Computed values

Task: estimate the r²SCAN result for MnGe2Se4 (Cc, #9).
Answer: magnetic moment 0.00 μB per atom